| formula | case | theory | remark | reaction energy per molecule (from the uncoated surface and the gas, negative if favourable) [eV] | reaction energy per area (from the uncoated surface and the gas, negative if favourable) [eV/nm²] |
|---|---|---|---|---|---|
| bare tetragonal SrTiO3(001), TiO2-ended | ordered monolayer of the alcohol C4H10O (R-OH → RO* + H*, R = butyl, H* on a surface anion), molecules packed at 4.95 per nm², 3 to a cell | rev-vdW-DF2 | not checked against measurements; protons moved, so the layer isn't quite the equation's product | -1.59 | -7.9 |